{"formula": "Pt2Au2Cu3", "sg": "#2", "case": "neutral Pt-on-Cu antisite defect (next to 4 Au, 6 Cu and 2 Pt), 28-atom cell, from the pure elements", "xc": "DFT-r2SCAN", "defect formation energy [eV]": 0.13}
{"formula": "Cd5Se3Te2", "sg": "#8", "case": "substitutional As impurity at the Te site (site 1 of 2), 1 in 6", "xc": "DFT-r2SCAN", "substitutional energy [eV]": 1.49}
{"formula": "1T-VSe2", "xc": "rVV10", "magnetic moment per atom [μ_B/atom]": 0.26}
{"formula": "LaCuCoP2", "sg": "I-4m2", "xc": "MACE-MPA-0 (machine-learned potential)", "remark": "doubtful: it relaxed to a cell whose proportions differ from the given one's by over 8%", "cell volume per atom [Å3/atom]": 16.4}
{"formula": "Ti7Bi", "sg": "I4/mmm", "case": "Nb substituting for Ti (next to 4 Bi and 8 Ti), 1 in 28", "xc": "OFR2", "remark": "doubtful: it includes the strain energy of another functional's geometry", "substitutional energy [eV]": 0.50}
{"formula": "Zr4GaSi", "sg": "#124", "xc": "vdW-DF3-opt2", "electronic density of states near the Fermi level (within about 0.4 eV) [states/eV per atom]": 0.863}
{"formula": "WMo2O6", "sg": "P42/mnm", "case": "(001) surface, 4.0 Å film", "xc": "DFT-r2SCAN", "work function [eV]": 3.35}
{"formula": "Hf3TiAs4", "sg": "#156", "case": "(11-20) facet, 5.6 Å film", "xc": "DFT-PBEsol", "electronic density of states near the Fermi level (within about 0.2 eV) [states/eV per atom]": 0.498}
{"formula": "WRu2Zn", "sg": "#225", "xc": "vdW-DF3-opt1", "electronic density of states near the Fermi level (within about 0.4 eV) [states/eV per atom]": 0.235}
{"formula": "CaGe3S4", "sg": "#6", "case": "substitutional Al impurity at the Ge site (site 1 of 3), 8.33% Al", "xc": "rVV10", "remark": "doubtful", "total magnetic moment per cell [Bohr magnetons]": 0.333, "largest on-site spin moment [Bohr magnetons]": 0.041}
{"formula": "Sc4S", "sg": "#166", "case": "(10-11) facet, 8.8 Å film", "xc": "HSE12s", "remark": "doubtful: the cells may differ in a second way, such as a distortion that only some of them made, so their differences needn't come from the stated change", "work function [eV]": 3.60}
{"formula": "Y8GeP3Se4", "sg": "#166", "case": "substitutional Cl impurity at the P site, 1 in 6", "xc": "HISS", "electronic density of states near the Fermi level (within about 0.4 eV) [states/eV per atom]": 0.278}
{"formula": "SrZnBiH", "sg": "#156", "xc": "GLLB-SC", "calculated Eg^dir [eV]": 0.604}
{"formula": "Hf4AuZnC2", "sg": "#187", "case": "neutral Zn-on-Hf antisite defect (site 1 of 2), 32-atom cell, from the pure elements", "xc": "r2SCAN+SOC", "remark": "doubtful: it includes the strain energy of another functional's geometry", "defect formation energy [eV]": 2.93}
{"formula": "YCo4Ni8", "sg": "#12", "case": "neutral Ni vacancy defect (10-fold site), 26-atom cell", "xc": "HISS", "electronic density of states near the Fermi level (within about 0.4 eV) [states/eV per atom]": 0.257, "spin polarization ratio near the Fermi energy [%]": -11.61, "total magnetic moment per cell [Bohr magnetons]": 25.16, "largest on-site spin moment [Bohr magnetons]": 2.126}
{"formula": "BaRh6Si4", "sg": "#187", "xc": "WC", "formation energy from the elements [eV per atom]": -0.85}
{"formula": "Hg2ZnTe3", "sg": "#119", "case": "(100) facet, 6.7 Å film", "xc": "DFT-HSE06", "average nearest-neighbour interatomic distance [angstrom]": 2.715, "slab thickness d between the centres of the outermost atoms [angstrom]": 4.994, "minimum distance between any two atoms [angstrom]": 2.617}
{"formula": "MgCoO3", "sg": "R-3", "case": "(0001) surface, 4.5 Å film", "xc": "optPBE-vdW", "largest on-site spin moment [Bohr magnetons]": 0.726}
{"formula": "FePt2Ni", "sg": "#99", "case": "substitutional Mn impurity at the Fe site, 1 in 8", "xc": "DFT-r2SCAN", "remark": "doubtful: the cells may differ in a second way, such as a distortion that only some of them made, so their differences needn't come from the stated change", "unit-cell parameter a [angstrom]": 2.761, "c-axis lattice parameter [angstrom]": 7.107, "average bond length at the dopant site (12 nearest neighbors) [angstrom]": 2.670, "atomic volume change ΔΩ/Ω0 [%]": 0.626}
{"formula": "corundum-type V2O3", "xc": "DFT-PBEsol", "remark": "doubtful", "formation energy from the elements [eV per atom]": -2.37, "observed": "formation enthalpy -290 kcal/mol, or -2.52 eV/atom (298 K)"}
{"formula": "ScHf2Rh4Zn", "sg": "R-3m", "case": "Hg substituting for Zn, 1 in 4", "xc": "DFT-HSE06", "electronic density of states near the Fermi level (within about 0.4 eV) [states/eV per atom]": 0.423}
{"formula": "ScNbB3", "sg": "Cmcm", "case": "neutral B interstitial, 50-atom cell, from the pure elements", "xc": "OFR2", "remark": "doubtful: it includes the strain energy of another functional's geometry", "defect formation energy [eV]": 2.26}
{"formula": "SrZrTeO6", "sg": "#149", "case": "substitutional Ta impurity at the Zr site, 1 in 6", "xc": "optB86b-vdW", "remark": "doubtful: the moment doesn't fit the electron count, so bands are partly filled on this k-mesh", "total magnetic moment per cell [Bohr magnetons]": 0.554, "largest on-site spin moment [Bohr magnetons]": 0.093}
{"formula": "Sr2CN2F2", "sg": "#164", "xc": "DFT-r2SCAN", "conduction-band effective mass [m_e]": 0.61}